DFT results

IrY3C4 (space group C2/m) by r2SCAN -> density of states at the Fermi level 0.24 per eV per atom
Sn4SbSe3 (space group I4/mmm) by r2SCAN+rVV10 -> density of states at the Fermi level 0.31 per eV per atom
YAu2Al4 (space group Pnma) by r2SCAN -> density of states at the Fermi level 0.23 per eV per atom
Nb3SiN (space group Cmcm) by r2SCAN -> density of states at the Fermi level 0.36 per eV per atom